At the r2SCAN level, KPdRhF6 (space group Pmmm) shows a magnetic moment per atom of 0.0 μB per atom.

At the PBE level, YCu2Si2 (space group I4/mmm) shows a G-modulus of 73 GPa and a modulus of elasticity of 181 GPa.

According to r2SCAN, BaAgCuS2 (space group P4/nmm) has a ΔH_f of -1.1 eV per atom.

According to r2SCAN, YNi4B (space group P6/mmm) has a magnetic moment per atom of 0.0 μB per atom.

At the HSEsol level, Na3Ba2SrP3 (space group P-62m) shows a calculated bandgap energy of 0.8 eV.

According to r2SCAN+rVV10, Cs2BaSrI6 (space group P21/c) has an atomic volume of 48 Å³/atom.

According to PBE, LiGd2AuO6 (space group P21/c) has a crystal density of 8.42 g/cc, an energy relative to competing phases of 51 meV atom⁻¹ and a crystal binding energy relative to isolated atoms of 5.13 eV per atom.

According to r2SCANh, NaYCl4 (space group I41/a) has a calculated bandgap energy of 5.7 eV.

According to r2SCAN, AgIn5S8 (space group F-43m) has a bulk modulus of 73 GPa.

At the r2SCAN level, Zr2MnGa3 (space group P63/mmc) shows a crystal density of 7.28 g/cc, an energy relative to competing phases of 22 meV atom⁻¹, a crystal binding energy relative to isolated atoms of 4.41 eV per atom and a total DOS at the Fermi energy of 0.47 per eV per atom.

At the r2SCAN+U level, ZnFe3O2(PO4)2 (space group P21/m) shows a crystal density of 4.25 g/cc and an energy relative to competing phases of 7 meV atom⁻¹.

At the HSE06 level, Ra2P2S6 (space group P21/c) shows a calculated bandgap energy of 4.2 eV.